Computed values

r²SCAN run on Ge3Si4C3 (R3m), at 3 GPa finished: relative change in volume ΔV/V_0 = -2.475 %
r2SCAN+D3(BJ) run on tantalum sulfide (TaS2) (R-3m), at 4 GPa finished: relative change in volume ΔV/V_0 = -6.738 %
r2SCAN+D3(BJ) run on C5H4N2O2 (P21/m), at 1 GPa (remark: doubtful: two programs disagree under rVV10) finished: relative change in volume ΔV/V_0 = -5.397 %
r²SCAN run on Co3AsO8 (R-3m), at 5 GPa finished: relative change in volume ΔV/V_0 = -3.590 %
r²SCAN run on magnesium lanthanum tantalum oxide (Mg2LaTaO6) (R-3), at 2.5 GPa finished: relative change in volume ΔV/V_0 = -1.486 %
r²SCAN run on titanium tantalum vanadium carbide (Ti2TaV3C4) (P-3m1), at 4 GPa finished: relative change in volume ΔV/V_0 = -1.996 %
GGA-PBEsol run on infinite-layer nickelate GdNiO2, at 4 GPa finished: relative change in volume ΔV/V_0 = -2.199 %
GGA-PBEsol run on Co-Ni-Cu compound CoNiCu (P3m1), at 12 GPa finished: relative change in volume ΔV/V_0 = -5.019 %
r²SCAN run on TaAg8 (I4/mmm), at 8 GPa finished: relative change in volume ΔV/V_0 = -5.873 %
r²SCAN run on Fe-Ni-Zn compound FeNi9Zn2 (P4/mmm), at 2.5 GPa finished: relative change in volume ΔV/V_0 = -1.224 %
HSE run on MgZn5S4Se2 (P3m1), at 4 GPa finished: relative change in volume ΔV/V_0 = -5.380 %
r²SCAN run on barium strontium rhodium oxide (Ba3SrRh2O9) (P-3m1), at 1.5 GPa finished: relative change in volume ΔV/V_0 = -1.609 %
HSE run on Cu2HgSiS4 (I-42m), at 4 GPa finished: relative change in volume ΔV/V_0 = -4.718 %
GGA-PBEsol run on dysprosium platinum antimonide (DyPtSb) (I-4m2), at 3 GPa finished: relative change in volume ΔV/V_0 = -2.711 %
rVV10 run on C10H16O5 (P1), at 1 GPa finished: relative change in volume ΔV/V_0 = -5.777 %
r2SCAN+rVV10 run on CSe2 (P42/mnm), at 4.5 GPa finished: relative change in volume ΔV/V_0 = -24.86 %
rev-vdW-DF2 run on VZrS2Se2 (P-3m1), at 2 GPa finished: relative change in volume ΔV/V_0 = -5.105 %
r²SCAN run on molybdenum tungsten nitride (MoWN2) (P-6m2), at 10 GPa finished: relative change in volume ΔV/V_0 = -2.477 %
GGA-PBEsol run on Ge5SnS5Se (P3m1), at 3 GPa finished: relative change in volume ΔV/V_0 = -4.788 %
r2SCAN+D3(BJ) run on As10Te3 (R-3m), at 6 GPa finished: relative change in volume ΔV/V_0 = -10.38 %
r²SCAN run on Sr4Ti3O10 (I4/mmm), at 12 GPa finished: relative change in volume ΔV/V_0 = -6.171 %
rev-vdW-DF2 run on Fe2AsI (R3m), at 3 GPa finished: relative change in volume ΔV/V_0 = -9.517 %
r²SCAN run on Mn-Co-Ga compound MnCo3Ga2 (P-3m1), at 6 GPa finished: relative change in volume ΔV/V_0 = -2.986 %
r²SCAN run on tungsten iron silicide (WFe3Si2) (P4/mmm), at 12 GPa finished: relative change in volume ΔV/V_0 = -3.697 %
GGA-PBEsol run on Fe5B2Si (I4/mcm), at 12 GPa finished: relative change in volume ΔV/V_0 = -4.873 %
r²SCAN run on HfTiPt9In (I4/mmm), at 2 GPa finished: relative change in volume ΔV/V_0 = -0.808 %
HSE run on Ga4Si2TeSe (I-4), at 1 GPa finished: relative change in volume ΔV/V_0 = -1.643 %
r²SCAN run on MoSiC2 (P-4m2), at 5 GPa finished: relative change in volume ΔV/V_0 = -2.219 %
r²SCAN run on Y-Ag compound Y2Ag (P-62m), at 4 GPa finished: relative change in volume ΔV/V_0 = -6.045 %
r²SCAN run on magnesium beryllium zinc telluride (Mg2Be2ZnTe5) (R3m), at 0.5 GPa finished: relative change in volume ΔV/V_0 = -0.827 %
r²SCAN run on Y-Ru-Cd compound YRu2Cd3 (P6/mmm), at 20 GPa finished: relative change in volume ΔV/V_0 = -12.11 %
HSE run on Zn4S3Te (R3m), at 6 GPa finished: relative change in volume ΔV/V_0 = -7.397 %